Computed values

ScYGe₂O₇ (space group C2, monoclinic); SevenNet-0+D3(BJ) (machine-learned potential); G_VRH: 37.29 GPa; Young's modulus (Voigt–Reuss–Hill average): 101.6 GPa; Poisson's ratio (Voigt–Reuss–Hill average): 0.363; aggregate compressional wave velocity V_P: 6.235 km/s; transverse sound velocity v_t of the polycrystalline aggregate: 2.894 km/s; Θ_D (elastic): 410.0 K
Cd₃Hg₂S₄Se (space group R3m, rhombohedral); PET-OMat-S (machine-learned potential); G_VRH: 16.62 GPa; Young's modulus (Voigt–Reuss–Hill average): 44.88 GPa; C11: 73.43 GPa; C12: 41.49 GPa; C13: 34.14 GPa; C33: 81.75 GPa
AlAgSe₂O₈ (space group C2/m, monoclinic); PET-MAD-S 1.6 (machine-learned potential); G_VRH: 30.27 GPa; Young's modulus (Voigt–Reuss–Hill average): 76.86 GPa; Poisson's ratio (Voigt–Reuss–Hill average): 0.270; aggregate compressional wave velocity V_P: 4.624 km/s; transverse sound velocity v_t of the polycrystalline aggregate: 2.597 km/s; Θ_D (elastic): 366.1 K
intermetallic Mg₂YCu₂ (space group I4/mmm, tetragonal); SevenNet-0 (machine-learned potential); G_VRH: 8.42 GPa; Young's modulus (Voigt–Reuss–Hill average): 24.06 GPa; C11: 61.07 GPa; C12: 59.87 GPa; C13: 46.23 GPa; C33: 76.13 GPa
CaNa₂GeCl₆ (space group R3, rhombohedral); PET-OMAD-S (machine-learned potential); G_VRH: 9.95 GPa; Young's modulus (Voigt–Reuss–Hill average): 26.67 GPa; C11: 39.60 GPa; C12: 22.16 GPa; C13: 22.53 GPa; C33: 36.97 GPa
cesium lead bromide Cs₂PbBr₄ (space group C2/m, monoclinic); PBEsol; G_VRH: 8.02 GPa; Young's modulus (Voigt–Reuss–Hill average): 20.57 GPa; Poisson's ratio (Voigt–Reuss–Hill average): 0.281; aggregate compressional wave velocity V_P: 2.325 km/s; transverse sound velocity v_t of the polycrystalline aggregate: 1.282 km/s
Al7P2Bi3Sb2 (space group R3m); PET-MAD-S 1.6 (machine-learned potential); G_VRH: 29.65 GPa; Young's modulus (Voigt–Reuss–Hill average): 75.04 GPa; C11: 93.96 GPa; C12: 32.59 GPa; C13: 29.08 GPa; C33: 111.6 GPa
cubic barium disilicide; PBEsol; G_VRH: 35.22 GPa; Young's modulus (Voigt–Reuss–Hill average): 88.00 GPa; C11: 90.00 GPa; C12: 42.80 GPa; C44: 46.05 GPa; Poisson's ratio (Voigt–Reuss–Hill average): 0.249
SnSr₄Si₂GeO₁₂ (space group P1, triclinic); MACE-MPA-0 (machine-learned potential); G_VRH: 30.16 GPa; Young's modulus (Voigt–Reuss–Hill average): 76.66 GPa; highest Γ-point phonon frequency of the simulation cell: 947.8 cm^-1; Poisson's ratio (Voigt–Reuss–Hill average): 0.271; aggregate compressional wave velocity V_P: 4.789 km/s; transverse sound velocity v_t of the polycrystalline aggregate: 2.684 km/s
NiSbTe (space group Pmn2₁, orthorhombic); PET-OMat-S (machine-learned potential); G_VRH: 33.86 GPa; Young's modulus (Voigt–Reuss–Hill average): 88.88 GPa; Poisson's ratio (Voigt–Reuss–Hill average): 0.313; aggregate compressional wave velocity V_P: 4.028 km/s; transverse sound velocity v_t of the polycrystalline aggregate: 2.103 km/s; Θ_D (elastic): 249.0 K
intermetallic Pt₂PdGa (space group Fmmm, orthorhombic); MACE-MPA-0 (machine-learned potential); G_VRH: 47.45 GPa; Young's modulus (Voigt–Reuss–Hill average): 131.0 GPa; Poisson's ratio (Voigt–Reuss–Hill average): 0.381; aggregate compressional wave velocity V_P: 4.005 km/s; transverse sound velocity v_t of the polycrystalline aggregate: 1.758 km/s; Θ_D (elastic): 238.0 K
yttrium indium aluminum nitride Y₄InAl₂N₇ (space group R3m, rhombohedral); PET-MAD-S 1.6 (machine-learned potential); G_VRH: 81.82 GPa; Young's modulus (Voigt–Reuss–Hill average): 213.0 GPa; C11: 302.0 GPa; C12: 138.4 GPa; C13: 90.97 GPa; C33: 365.3 GPa
rubidium aluminate (RbAlO₂) (space group I4̄2d, tetragonal); MACE-MPA-0 (machine-learned potential); G_VRH: 30.08 GPa; Young's modulus (Voigt–Reuss–Hill average): 78.85 GPa; C11: 147.8 GPa; C12: 17.34 GPa; C13: 54.29 GPa; C33: 84.13 GPa
CdN6 (space group C2); PET-MAD-S 1.6 (machine-learned potential) (remark: doubtful: the cell is unstable against strain in DFT); G_VRH: 8.14 GPa; Young's modulus (Voigt–Reuss–Hill average): 21.06 GPa; Poisson's ratio (Voigt–Reuss–Hill average): 0.293; aggregate compressional wave velocity V_P: 2.895 km/s; transverse sound velocity v_t of the polycrystalline aggregate: 1.566 km/s; Θ_D (elastic): 215.7 K
GaAl2Bi3 (space group Imm2); PBEsol; G_VRH: 21.50 GPa; Young's modulus (Voigt–Reuss–Hill average): 55.22 GPa; Poisson's ratio (Voigt–Reuss–Hill average): 0.284; aggregate compressional wave velocity V_P: 3.311 km/s; transverse sound velocity v_t of the polycrystalline aggregate: 1.817 km/s; Θ_D (elastic): 190.2 K
Y4MnFeZn2C2 (space group I4/mmm); r2SCAN (remark: doubtful); G_VRH: 55.25 GPa; Young's modulus (Voigt–Reuss–Hill average): 141.9 GPa; highest Γ-point phonon frequency of the simulation cell: 796.8 cm^-1; Poisson's ratio (Voigt–Reuss–Hill average): 0.284; aggregate compressional wave velocity V_P: 5.733 km/s; transverse sound velocity v_t of the polycrystalline aggregate: 3.147 km/s
Zn₂Sn₂AsBiSb₂ (space group C2, monoclinic); SevenNet-l3i5 (machine-learned potential); G_VRH: 11.61 GPa; Young's modulus (Voigt–Reuss–Hill average): 31.80 GPa; highest Γ-point phonon frequency of the simulation cell: 197.1 cm^-1; Zn₂Sn₂AsSb₃–Zn₂Sn₂AsBi₃ mixing energy (C2 endmembers as reference): 3.944 meV/atom; Poisson's ratio (Voigt–Reuss–Hill average): 0.370; aggregate compressional wave velocity V_P: 3.098 km/s
scandium yttrium aluminum nitride Sc₂YAl₂N₅ (space group R3m, rhombohedral); PBEsol; G_VRH: 140.1 GPa; Young's modulus (Voigt–Reuss–Hill average): 344.5 GPa; C11: 399.5 GPa; C12: 130.4 GPa; C13: 94.57 GPa; C33: 471.5 GPa
Al₂InP₂Sb (space group Cm, monoclinic); PET-OMat-S (machine-learned potential); G_VRH: 31.12 GPa; Young's modulus (Voigt–Reuss–Hill average): 79.26 GPa; highest Γ-point phonon frequency of the simulation cell: 400.3 cm^-1; Poisson's ratio (Voigt–Reuss–Hill average): 0.273; empirically estimated Vickers hardness: 4.700 GPa; aggregate compressional wave velocity V_P: 5.099 km/s
intermetallic CaCu₂In (space group Fm3̄m, cubic); PET-OMAD-S (machine-learned potential); G_VRH: 24.05 GPa; Young's modulus (Voigt–Reuss–Hill average): 64.65 GPa; C11: 96.92 GPa; C12: 55.31 GPa; C44: 26.49 GPa; Poisson's ratio (Voigt–Reuss–Hill average): 0.344
lithium calcium phosphide LiCaP (space group P6̄m2, hexagonal); PBEsol; G_VRH: 32.55 GPa; Young's modulus (Voigt–Reuss–Hill average): 80.33 GPa; C11: 118.1 GPa; C12: 36.16 GPa; C13: 8.69 GPa
calcium platinum phosphide Ca₂PtP (space group Amm2, orthorhombic); PET-OMat-S (machine-learned potential); G_VRH: 26.12 GPa; Young's modulus (Voigt–Reuss–Hill average): 68.16 GPa; Poisson's ratio (Voigt–Reuss–Hill average): 0.305; aggregate compressional wave velocity V_P: 4.129 km/s; transverse sound velocity v_t of the polycrystalline aggregate: 2.188 km/s; Θ_D (elastic): 254.9 K
V2SiO5 (space group I41/amd); MACE-MPA-0 (machine-learned potential); G_VRH: 55.29 GPa; Young's modulus (Voigt–Reuss–Hill average): 149.4 GPa; C11: 298.3 GPa; C12: 138.5 GPa; C13: 113.0 GPa; C33: 213.8 GPa
intermetallic BaAg₂ZnSn (space group Imm2, orthorhombic); PET-OMat-S (machine-learned potential); G_VRH: 12.37 GPa; Young's modulus (Voigt–Reuss–Hill average): 34.01 GPa; Poisson's ratio (Voigt–Reuss–Hill average): 0.375; aggregate compressional wave velocity V_P: 2.979 km/s; transverse sound velocity v_t of the polycrystalline aggregate: 1.334 km/s; Θ_D (elastic): 151.9 K
ZnK₂RbCsAs₂ (space group R3m, rhombohedral); MACE-MPA-0 (machine-learned potential); G_VRH: 5.90 GPa; Young's modulus (Voigt–Reuss–Hill average): 15.30 GPa; C11: 23.42 GPa; C12: 6.74 GPa; C13: 7.42 GPa; C33: 22.31 GPa
indium gallium vanadium antimonide InGa₃VSb₅ (space group R3m, rhombohedral); PET-OMat-S (machine-learned potential); G_VRH: 16.80 GPa; Young's modulus (Voigt–Reuss–Hill average): 44.55 GPa; C11: 69.06 GPa; C12: 28.89 GPa; C13: 29.06 GPa; C33: 72.14 GPa
yttrium titanium gold germanide YTiAu₂Ge₂ (space group P3m1, trigonal); MACE-MPA-0 (machine-learned potential); G_VRH: 38.34 GPa; Young's modulus (Voigt–Reuss–Hill average): 100.9 GPa; C11: 157.5 GPa; C12: 90.95 GPa; C13: 63.75 GPa; C33: 104.4 GPa
Y₂SiS (space group P4/mmm, tetragonal); PET-OMAD-S (machine-learned potential); G_VRH: 47.22 GPa; Young's modulus (Voigt–Reuss–Hill average): 118.0 GPa; C11: 129.3 GPa; C12: 81.60 GPa; C13: 20.59 GPa; C33: 202.3 GPa
gold silver bromide AuAgBr₆ (space group R3̄, rhombohedral); PBEsol; G_VRH: 6.21 GPa; Young's modulus (Voigt–Reuss–Hill average): 16.32 GPa; C11: 20.35 GPa; C12: 6.70 GPa; C13: 19.77 GPa; C33: 38.17 GPa
intermetallic Mg₃Au₄Sn (space group Im3̄m, cubic); PET-OMat-S (machine-learned potential); G_VRH: 25.34 GPa; Young's modulus (Voigt–Reuss–Hill average): 68.71 GPa; C11: 100.5 GPa; C12: 68.96 GPa; C44: 34.85 GPa; Poisson's ratio (Voigt–Reuss–Hill average): 0.356
lutetium lithium fluoride LuLi₅F₈ (space group I4̄m2, tetragonal); SevenNet-l3i5 (machine-learned potential); G_VRH: 35.32 GPa; Young's modulus (Voigt–Reuss–Hill average): 90.94 GPa; C11: 126.7 GPa; C12: 40.80 GPa; C13: 41.17 GPa; C33: 142.6 GPa
barium ruthenium thallium oxide Ba₂RuTlO₆ (space group Fm3̄m, cubic); PBEsol (remark: not the ground state); G_VRH: 59.13 GPa; Young's modulus (Voigt–Reuss–Hill average): 154.7 GPa; C11: 232.4 GPa; C12: 85.23 GPa; C44: 51.06 GPa; largest local spin magnetic moment μ_spin: 1.628 Bohr magnetons